reaction Ru(tmm)(CO)3* + O* → Ru(CH2C(CH)CH2)(CO)3* + OH* on Ru(0001) precovered with 5.0 O per nm², 1.59 nm² cell, tmm: trimethylenemethane
functional: rev-vdW-DF2
remark: this method missed its lab check on clean surfaces' barriers
ΔE‡ from the separately adsorbed reactants: 1.40 eV

BH$_{3}$* + F* → BH$_{2}$* + HF* over Mo(110) at an F precoverage of 7.1 per nm², slab cell with a surface area of 1.12 nm²
functional: optB88-vdW//rev-vdW-DF2
remark: the same calculation in rev-vdW-DF2 missed its lab check on clean surfaces' barriers; the layer rearranges into a higher form than its reference, and a lower one may exist
ΔE‡ from the separately adsorbed reactants: 1.53 eV
E$_{TS}$(covered) − E$_{TS}$(clean), both relative to the gas phase: 0.68 eV